Calculated properties

## one S atom on free-standing monolayer h-BN with a vacancy cluster of one B and its three nearest neighbours, landing-site geometry
HSE06-D3(BJ) on r2SCAN+rVV10 geometries results
remark: bonds of the sheet break open
calculated E_LUMO − E_HOMO at Γ (68 sheet atoms per periodic cell): 4.45 eV

## hydroxylated monoclinic HfO2(-111) with 2.3×10¹⁴ cm⁻² terminal and 2.3×10¹⁴ cm⁻² bridging OH groups, reaction O-AlMe(OiPr)* + H2O → O-Al(OH)(OiPr)* + CH4 (co-reactant's ligand exchange; following O-H* + AlMe2(OiPr) → O-AlMe(OiPr)* + CH4; the grafted Al is bonded to one O and one OH of the surface), 1.31 nm² supercell
transition-state theory on RPBE//r2SCAN+rVV10 results
remark: r2SCAN+rVV10 missed its lab check on barriers; a higher saddle may lie on the way; the barrier may be largely the molecule's release from another site
lg(r/s⁻¹) per free surface site, gas → TS, 1 Torr, 300 °C: -8.9
lg(r/s⁻¹) per free surface site, gas → TS, 1 Torr, 400 °C: -7.3
log10(k/s⁻¹) from the adsorbed state at 100 °C: -11.3
log10(k/s⁻¹) from the adsorbed state at 200 °C: -6.3
log10(k/s⁻¹) from the adsorbed state at 300 °C: -3.0
log10(k/s⁻¹) from the adsorbed state at 400 °C: -0.7

## single arsenic vacancy near the interface of fully strained Al0.25Ga0.75As on (001)-oriented GaAs, depth in Al0.25Ga0.75As = 5.0 Å relative to interface 1, first-shell neighbours 1×Al, 3×Ga
hybrid DFT (HSE06) results
remark: one site in one model
total spin magnetic moment (q = +3): 0.00 μB
shortest Ga-Ga distance across the vacancy in charge state +3: 4.87 Å

## gallium nitride, Mn-vacancy pair (Mn_Ga–V_N), charge +2, spin 3/2, about Cs symmetry, nucleus: Ga with 4 N at 1.94 to 1.98 Å, 3.27 Å from the atom with the most spin
DD-PBE0 on HSE06 geometries results
remark: may be spin-contaminated
C_Q(⁶⁹Ga): 7.53 MHz
Voronoi spin population of the atom: 0.006 electrons

## zinc-blende silicon carbide, B-C pair (B_Si–C_Si), 3C polytype, charge 0, spin 1/2, about Cs symmetry, nucleus: Si with 4 C at 1.87 to 1.91 Å, 1.91 Å from the atom with the most spin, mean of 2 alike
DD-PBE0 on HSE06 geometries results
remark: the isotropic part lacks core polarization
²⁹Si a_iso: 27.7 MHz
anisotropic ²⁹Si hyperfine constant b (A∥ = a + 2b): 0.71 MHz

## alpha-alumina in #167, La-Zr pair (La_Al–Zr_Al), charge +2, spin 1/2, about C1 symmetry, nucleus: O with 3 Al at 1.87 to 1.94 Å, 1 O at 2.09 Å and 1 La at 2.21 Å, 2.09 Å from the atom with the most spin
PBEsol on HSE06 geometries results
isotropic hyperfine parameter a for ¹⁷O: -49.8 MHz
¹⁷O anisotropic HFCC A_aniso (A∥ = A_iso + 2A_aniso): -52.5 MHz
e²qQ/h for ¹⁷O: -3.98 MHz
Voronoi spin population of the atom: 0.315 electrons

## amorphous In-Ga oxide (In:Ga = 1:5), O atom (neighbours Ga at 1.81 Å (which has 5 O), Ga at 1.84 Å (4 O), Ga at 2.31 Å (6 O)), defect-free, quenched sample 2, 1 eV broadening, energy scale calibrated to ZnO's measured peak
r2SCAN with a full core hole results
remark: not checked against measurements; a learned potential made the glass
O K-edge absorption cross section at the 1st of 2 peaks: 0.97 Mb
O K-edge XAS peak cross-section (peak 2 of 2): 1.00 Mb

## gaseous Si(OMe)3(dmae), name: (2-dimethylaminoethoxy)trimethoxysilane
ωB97X-D3(BJ) results
energy of zero-point vibrations: 7.514 eV